KYCuSe3 (P21/m) was studied in r2SCAN+rVV10, where its barycentre of the filled part of the Se 4p band referenced to the Fermi energy equals -1.98 eV.